Simulation summary

UV$_2$O$_6$ in P$\bar{1}$, no. 2
functional: r²SCAN+U
magnetic moment per atom: 0.44 μ_B/atom

Cs$_2$CeO$_3$ in Cmc2$_1$, no. 36
functional: r²SCAN
ΔH$_f$: -2.52 eV/atom

Mg$_{16}$Ti$_7$GeO$_{32}$ in C2, no. 5
functional: r²SCANh
magnetic moment per atom: 0.00 μ_B/atom

Y2B4C in Immm, (112) surface
functional: the study of adsorption in HSE06+D4 (starting from r²SCAN's structures)
O adsorption energy (HSE06+D4): -2.61 eV

Ti3P-type Ta$_3$Ge(110) surface
functional: r²SCAN
r2SCAN energy change on adsorption of H$_2$O without dissociation: -0.98 eV

K2(BF4)F2 in Cm
functional: r²SCAN+rVV10
calculated band-gap energy: 2.66 eV

CaPb$_2$O$_2$Br$_2$(010) surface in C2/m, no. 12
functional: band alignment in G0W0 (on r²SCAN's bands)
remark: about 1.3 eV more on a face of like energy
E$_{vac}$ − E$_{VBM}$ at the G0W0 level: 6.33 eV
EA (G0W0): 2.43 eV

Ta$_6$Nb$_5$(51$\bar{1}$) surface in C2/m, no. 12
functional: r²SCAN
remark: on (51−1), O next to Nb, H to Nb and Ta
energy barrier for H$_2$O dissociation from the molecularly adsorbed state (r²SCAN): 0.18 eV
r2SCAN final-state (FS) energy of H$_2$O split into neighbouring adsorbates: -3.22 eV
r2SCAN transition-state energy for H$_2$O dissociation: -0.542 eV

ScZr$_7$N$_8$ in C2/m, no. 12
functional: r²SCAN+rVV10
remark: 99% if the elements aren't told apart
largest {hkl} Wulff area fraction: 65.7 %

YPtSb in F$\bar{4}$3m, no. 216
functional: r²SCAN+rVV10
ΔH$_f$: -1.34 eV/atom

Mo$_3$B$_2$(301) surface in P4/mbm, no. 127
functional: r²SCAN
E$_{surf}$: 3.11 J/m2

La$_2$N in R$\bar{3}$m, no. 166
functional: GGA-PBEsol
mass density: 6.38 g/cm3
energy relative to competing phases: 24 meV/atom
N(E$_F$): 1.05 per eV per atom

Ni2FeO2(BO3) in Pbam, neutral O vacancy
functional: r²SCAN+U
change in net magnetic moment per vacancy: -2 μ_B

La$_2$MgO$_4$ in Cmce, no. 64
functional: r²SCAN
cell volume per atom: 13.7 Å3/atom

Y3AlS6 in Cmc21
functional: r²SCAN+rVV10
calculated band-gap energy: 2.58 eV

Ba$_3$VO$_5$(112) surface in I4/mcm, no. 140
functional: r²SCAN+U
adsorption energy for CO bound to a cationic metal or metalloid centre: -0.71 eV